We ran r²SCAN on As4Ga4SZn (space group R3m, No. 160) and found that its volumetric mass density is 5.06 g/cm³, its decomposition energy ΔE_d (compound minus competing phases) is 22 meV per atom and its atomisation energy per atom is 3.26 eV atom⁻¹. We ran r²SCAN+rVV10 on AlBi2BrSe4 (space group C2/m, No. 12) and found that its E_form is -0.68 eV atom⁻¹. When InNb3O9 (space group P21, No. 4) is calculated with PBEsol, the E_form is -2.47 eV atom⁻¹. We ran r²SCAN on IrSnTm (space group P-62m, No. 189) (remark: 4f levels left out) and found that its theoretical band gap is 0.00 eV. We ran HSEsol on LiAlTe2 (space group I-42d) and found that its E_form is -0.84 eV atom⁻¹. We ran r²SCAN on O5Pb3Ti (space group Pmm2, No. 25) and found that its ε_elec from r2SCAN is 6.10. When double perovskite InO6OsSr2 is calculated with r²SCAN, the shear modulus of elasticity is 70 GPa and the Young modulus is 184 GPa. We ran r²SCAN on La2YO3 (space group P-3m1) and found that its phonon contribution to the resistivity at T = 300 K along the best-conducting axis is 48.75 μΩ·cm. We ran r²SCAN on the (130) Cr2K2MnS6 surface (space group C2/m, No. 12) and found that its surface energy per unit area is 0.54 J m⁻². When CaSmGa4 (space group F-43m) is calculated with r²SCAN, the superconducting gap variation over the Fermi surface (r2SCAN) is 26 %, the clean-limit coherence length (r2SCAN) is 336 nm, the clean-limit London penetration depth (r2SCAN) is 55 nm, the twice the first moment of the Eliashberg function α²F(ω) in r2SCAN is 116 meV² and the r2SCAN logarithmically averaged phonon energy ħω_log is 12.9 meV. We ran rev-vdW-DF2 on AgIn5Se8 (space group P-42m, No. 111) and found that its E_form is -0.46 eV atom⁻¹. When Ca2O8V3 (space group C2/m, No. 12) is calculated with r²SCAN+U (remark: without scattering by spins), the BTE-calculated LTC along the a axis at 300 K using r2SCAN+U is 5.50 W/m·K, the κ_lat,b (300 K, BTE, r²SCAN+U) is 5.54 W/m·K, the κ_ph ∥ c (300 K, BTE, r2SCAN with Hubbard U) is 6.24 W/m·K, the lattice thermal conductivity along the most conductive direction at 300 K (BTE, r2SCAN+U) is 6.39 W/m·K and the orientation-averaged κ_ph at 300 K with all elements monoisotopic (Boltzmann transport, r2SCAN with a Hubbard U correction) is 5.82 W/m·K. When Hf2TiO6 (space group P42/mnm) is calculated with G0W0@r²SCAN, the theoretical minimum direct G0W0 band gap without excitonic effects is 4.71 eV. When Ca2CuPt2 (space group Immm, No. 71) is calculated with anisotropic Eliashberg theory in r²SCAN, the anisotropic Migdal–Eliashberg critical temperature T_c calculated with r²SCAN is 0.0 K. We ran r²SCAN on ScSi (space group Pnma, No. 62) and found that its spin polarization of the current (negative for minority spin) is 0.00 %, its minimum plasma frequency over all directions is 2.31 eV, its maximum plasma frequency over all directions is 5.33 eV, its resistivity × mean free path (ρλ) is 16.8 10⁻¹⁶ Ω m², its ρλ figure of merit along the optimum axis is 8.3 10⁻¹⁶ Ω m² and its ρλ along the worst axis is 40.2 10⁻¹⁶ Ω m². We ran r²SCAN+rVV10 on Ge3SbTe5Tl (space group R3m, No. 160) and found that its bulk modulus is 38 GPa. When Cs4O5Te (space group I4, No. 79) is calculated with r²SCAN, the net magnetization is 0.00 μB per atom. We ran an independent-particle absorption spectrum (r²SCAN, shifted to HSE06's gap) on Sr2ScGaO5 (space group Ima2) and found that its independent-particle birefringence Δn in the long-wavelength limit is 0.027, its spread of the absorption onset energy E_onset between polarisations is 0.33 eV, its long-wavelength refractive index (IPA) is 1.85, its ε_∞ (IPA) is 3.43, its absorption coefficient at 589 nm is 0.00 per μm and its birefringence at 589 nm (if below the direct band gap) is 0.028. We ran r²SCAN on O14Sb5Y (space group Pnma, No. 62) and found that its net magnetization is 0.00 μB per atom. When BiSc2Tm (space group P4/mmm, No. 123) is calculated with r²SCAN, the bulk modulus is 59 GPa. We ran r²SCAN+rVV10 on hexagonal InGaO3 (space group P63/mmc) and found that its electron DOS mass is 0.23 m_e, its hole density-of-states effective mass is 7.76 m_e, its minimum energy separation to the next conduction band for states near the CBM is 1.93 eV, its smallest principal value of the conduction-band effective mass tensor is 0.22 m_e, its heaviest principal electron mass is 0.23 m_e and its energy of the lowest opposite-spin conduction state above the conduction band minimum is 0.00 eV. When the (001) Ir3NiSi2 surface (space group P21/m, No. 11) (spin-paired calculation) is calculated with r²SCAN, the work function Φ is 4.98 eV. When Ca3Mo2O7 (space group Cc, No. 9) is calculated with Boltzmann equation in r²SCAN+U, the wave-like tunneling fraction of the lattice thermal conductivity at 300 K from the Boltzmann transport equation with r2SCAN+U is 13.17 % and the mean phonon Γ/ω at 300 K (r2SCAN+U BTE) is 1.86 %. When the (100) surface of Sr2Rh2Al (space group C2/c) is calculated with r²SCAN, the work function Φ is 2.74 eV.